Computed values

Task: estimate the DD-RSH-CAM result for Br_Se in orthorhombic PtGeSe (Pca21, #29) (remark: further charges may be stable).
Answer: (+1/0) CTL above the VBM 0.65 eV and (+1/0) CTL below the CBM 0.00 eV

Task: estimate the r2SCAN+rVV10 with HSE06 band edges result for V_Ga in monoclinic AgGaTeSe (Cc, #9) (remark: further charges may be stable).
Answer: (−2/−3) CTL above the VBM 1.07 eV and (−2/−3) CTL below the CBM 0.22 eV

Q: What does r2SCAN+rVV10 with HSE06 band edges give for Mn_Mg in rhombohedral ordered MgTe0.25Se0.75 (R3m, #160) (site 3a at 0 0 0)?
A: The (+1/0) CTL above the VBM is 0.14 eV and the (+1/0) CTL below the CBM is 2.32 eV.

Task: estimate the DFT-HSE06 result for the (20-1) surface of Si2Se3S (Cm) (ending in Se over Se and 2 Si, from the bulk band edges).
Answer: CBM depth below vacuum 3.31 eV